DFT results

According to WC, orthorhombic KAs(001) (space group P2_12_12_1) (17.3 Å film) has a valence band maximum below the vacuum level of 1.53 eV.
At the MACE-MPA-0 (machine-learned potential) level, monoclinic TeSe3O8 (space group C2) (remark: doubtful: the cell and its end members may not have kept one structure) shows a ΔH_mix relative to TeO2 (P41212) and SeO2 (P41212) of -21.29 meV per atom.
At the GAM level, trigonal InPd3Ti2 (space group P-3m1) shows a N(E) within ~0.4 eV of EF of 1.193 states/eV per atom.
According to LDA, tetragonal Al5Ag4(100) (space group I4/mmm) (17.1 Å film) has a computed Eg of 0.00 eV.
According to PBEsol, rhombohedral Hg3MgSeTe3(11-20) (space group R3m) (4.5 Å film) has a surface formation energy of 0.18 J/m^2.
According to r2SCAN+rVV10, a neutral O interstitial (O_i) in orthorhombic Hf2CaSrO6 (space group Imm2) (30-atom cell, from the pure elements) has a formation energy of 0.76 eV.
At the DSH level, S on the Cl site (S_Cl) in rhombohedral AuRb2Cl (space group R-3m) (1 in 7) shows a computed energy gap between occupied and unoccupied states of 2.705 eV, a total spin magnetic moment of the cell of 1 μ_B and a maximum local spin moment of 0.885 μ_B.
According to PBEsol, a neutral S vacancy (site 2 of 4) in Zn6S4SeTe (space group Cm) (36-atom cell, from the pure elements) has a formation energy of 3.88 eV.